Computed values

At the transition-state theory on HSE06-D3(BJ)//r2SCAN+rVV10 level, the reaction N-H* + SiH(NMe2)3 → N-Si(NMe2)3* + H2 (first ligand exchange) on β-Si₃N₄(0001) surface with 6.0 NH₂/nm² and 6.0 NH/nm² (1.50 nm² cell) (remark: r2SCAN+rVV10 missed its lab check on barriers) shows a common logarithm of the rate constant in s⁻¹ for the adsorbed reactant to cross the barrier at 100 °C of -12.1, a common logarithm of the rate constant in s⁻¹ for the adsorbed reactant to cross the barrier at 200 °C of -6.9, a common logarithm of the rate constant in s⁻¹ for the adsorbed reactant to cross the barrier at 300 °C of -3.6 and a common logarithm of the rate constant in s⁻¹ for the adsorbed reactant to cross the barrier at 400 °C of -1.2.
At the transition-state theory on ωB97M-V//r2SCAN+rVV10 level, the reaction SiHCl(g) + H* → SiH2Cl* (insertion in a surface bond) at a surface Ge atom next to Ge on H/Si(001)-(2×1) (2.36 nm² cell) (remark: not checked against measurements; a lower path may exist) shows a common logarithm of the rate constant in s⁻¹ for the adsorbed reactant to cross the barrier at 800 °C of 11.6 and a common logarithm of the rate constant in s⁻¹ for the adsorbed reactant to cross the barrier at 1000 °C of 11.8.
At the transition-state theory on r2SCAN+rVV10 level, the reaction PH2C(CH3)3(g) → PHC(CH3)3* + H* (dissociative adsorption) at the two atoms of one dimer (bare Si and bare Si) on otherwise chlorine-covered silicon (001)-(2×1) surface (2.36 nm² cell) (remark: this method missed its lab check on barriers) shows a common logarithm of the rate constant in s⁻¹ for the adsorbed reactant to cross the barrier at 400 °C of 7.0, a common logarithm of the rate constant in s⁻¹ for the adsorbed reactant to cross the barrier at 600 °C of 8.4, a common logarithm of the rate constant in s⁻¹ for the adsorbed reactant to cross the barrier at 800 °C of 9.3 and a common logarithm of the rate constant in s⁻¹ for the adsorbed reactant to cross the barrier at 1000 °C of 9.9.
At the transition-state theory on rev-vdW-DF2//r2SCAN+rVV10 level, the reaction O-AlMeCl* + H2O → O-AlCl(OH)* + CH4 (co-reactant's ligand exchange; following O-H* + AlMe2Cl → O-AlMeCl* + CH4; the grafted Al is bonded to one O and one OH of the surface) on α-cristobalite SiO₂(101) with single silanols (one OH per surface Si) at 4.9 per nm² (1.63 nm² cell) (remark: r2SCAN+rVV10 missed its lab check on barriers) shows a common logarithm of the rate constant in s⁻¹ for the adsorbed reactant to cross the barrier at 400 °C of 4.7.
According to transition-state theory on r2SCAN+rVV10, the reaction Br* + H* → HBr(g) (recombinative desorption) at the two atoms of one dimer (Ge-Br and Ge-H) on otherwise H-covered Ge(001)-2×1 (2.56 nm² cell) (remark: this method missed its lab check on barriers; the products lie above the transition state; the saddle may be that of another motion) has a log10 of the rate constant in s⁻¹ at 300 °C of -3.1, a log10 of the rate constant in s⁻¹ at 400 °C of -0.4 and a log10 of the rate constant in s⁻¹ at 500 °C of 1.5.